Calculated properties

* monoclinic VTa3O10 (No. 6): DFT (PBE) average volume per atom 14 Å^3/atom
* trigonal HfWV2N4 (No. 156): PET-OMat-S (machine-learned potential) K0 308 GPa
* orthorhombic MoNb3O8 (No. 65): DFT (PBEsol) total magnetic moment per atom 0.1 μB per atom
* Fe3TeO6 (R3), +1.5% uniaxial strain along [0001]: DFT (PBE) total magnetic moment per atom 0.4 μB per atom
* Ti3Pt2NiGe3 (I-4m2): DFT (r2SCAN) average volume per atom 17 Å^3/atom
* monoclinic ordered Sn0.5Si0.5O2 (No. 5), biaxially strained by +3% in the (100) plane: DFT (PBE) strain energy per atom 4.877 meV/atom, mean in-plane stress (negative in compression) 1.591 GPa
* Al7P2As5 (R3m): GFN1-xTB (tight binding) polycrystalline shear modulus in the Voigt-Reuss-Hill approximation 30.63 GPa, VRH Young's modulus 79.87 GPa, C11 116.6 GPa, C12 47.67 GPa, C13 39.44 GPa, C33 124.8 GPa
* tetragonal ZrHfGe2O8 (No. 82), biaxially strained by +1.5% in the (001) plane: DFT (PBEsol) unit-cell edge length a 4.933 Å, c 10.38 Å, density 7.141 g/cm^3, nearest-neighbor distance averaged over all atoms 1.853 Å, minimum distance from Hf to its nearest neighbors 2.153 Å, longest Hf–neighbour distance in the first coordination sphere 2.238 Å
* GaAlN2 (P3m1), +1% uniaxial strain along [11-20]: hybrid DFT (HSE06) computed lowest direct bandgap 4.162 eV
* tetragonal PdCo2Fe2 (No. 107), biaxially strained by +2.25% in the (100) plane: DFT-LDA total magnetic moment per atom 1.7 μB per atom
* Ti2WMoSi4 (Pm), +3% biaxial strain in the (001) plane, other dimensions held: DFT (PBE) nearest-neighbor distance averaged over all atoms 2.589 Å, minimum distance from Mo to its nearest neighbors 2.587 Å, longest Mo–neighbour distance in the first coordination sphere 2.684 Å
* trigonal Zn3Cd2MgSe6 (No. 157), uniaxial strain ε = +1.2% along [1-100]: PET-OMAD-S+D3(BJ) (machine-learned potential) average volume per atom 24 Å^3/atom